P/Fe(100) (single adatom)
functional: RPBE
distance to the nearest Fe atom (at its lowest site): 2.32 Å
height above the clean surface's outermost atom (at its lowest site): 1.04 Å
Bader charge (at its lowest site): -0.81 e
magnitude of its Hirshfeld spin moment (at its lowest site): 0.03 μB